## monoclinic GePdPt5Si5 (space group #6)
DFT-PBE results
⟨d_NN⟩ (Pd site, 6-fold coordination): 2.553 Å